DFT results

Task: estimate the r²SCAN result for the (110) surface of Pt6RhGe (space group I4mm).
Answer: surface energy 1.4 J/m2

Task: estimate the r2SCAN+rVV10 result for the (001) surface of Sn3Ca4Te7 (space group I4/mmm).
Answer: surface energy 0.3 J/m2

Task: estimate the r²SCAN result for the (211) surface of RuAs (space group Pm-3m).
Answer: surface energy 0.0 J/m2

Task: estimate the r2SCAN+rVV10 result for the (211) surface of chalcopyrite ZnSnP2 (space group I-42d).
Answer: surface energy 1.0 J/m2

Q: What does r2SCAN+rVV10 give for the (0001) surface of Bi12Se19 (space group R-3m)?
A: The surface energy is 0.1 J/m2.

Q: What does r²SCAN give for the (110) surface of Na2LiBa4AgTe4F4 (space group P222)?
A: The surface energy is 0.6 J/m2.

Q: What does r2SCAN+U give for the (0001) surface of W2O3 (space group R-3c)?
A: The surface energy is 1.8 J/m2.

Task: estimate the r2SCAN+D4 result for the (110) surface of Ra2P (space group I4/mmm).
Answer: surface energy 0.2 J/m2

Q: What does r2SCAN+rVV10 give for the (113) surface of AlSr3NaAs2Se2 (space group P2/m)?
A: The surface energy is 0.6 J/m2.

Task: estimate the r²SCAN result for the (130) surface of Mg2SiO4 (space group Cmc21).
Answer: surface energy 0.9 J/m2

Q: What does r²SCAN give for the (110) surface of MoZrO5 (space group C2/c)?
A: The surface energy is 0.5 J/m2.

Q: What does r²SCAN give for the (310) surface of Ba3Ta4O12 (space group Im-3m)?
A: The surface energy is 1.3 J/m2.

Q: What does r2SCAN+rVV10 give for the (001) surface of AlBeNaTe3 (space group C2/c)?
A: The surface energy is 0.3 J/m2.

Task: estimate the r2SCAN+rVV10 result for the (11-2) surface of K2MoO4 (space group C2/m).
Answer: surface energy 0.4 J/m2

Q: What does r²SCAN give for the (20-1) surface of Pd2NiCo3 (space group Pm)?
A: The surface energy is 1.9 J/m2.

Task: estimate the r²SCAN result for the (101) surface of Ag3PS4 (space group Pmn2_1).
Answer: surface energy 0.3 J/m2

Task: estimate the r²SCAN result for the (100) surface of monoclinic AlGaO3 (space group C2/m).
Answer: surface energy 0.8 J/m2

Q: What does r²SCAN give for the (103) surface of Fe9LaSi4 (space group I4/mcm)?
A: The surface energy is 1.9 J/m2.

Q: What does r2SCAN+U give for the (130) surface of Ni4CuO5 (space group Pnnm)?
A: The surface energy is 1.1 J/m2.

Q: What does r²SCAN give for the (110) surface of Li4Cu6Mg2As4S13 (space group I-42m)?
A: The surface energy is 0.5 J/m2.

Q: What does r2SCAN+rVV10 give for the (010) surface of WZnMg2N4 (space group Pmn2_1)?
A: The surface energy is 1.4 J/m2.

Q: What does r²SCAN give for the (0001) surface of Ni2Pt2As5 (space group P-6m2) (no spin)?
A: The surface energy is 0.5 J/m2.

Task: estimate the r²SCAN result for the (100) surface of AlNi4Gd (space group Cmmm).
Answer: surface energy 2.0 J/m2

Q: What does r2SCAN+rVV10 give for the (02-21) surface of Li2GeO6H6 (space group P-3)?
A: The surface energy is 0.5 J/m2.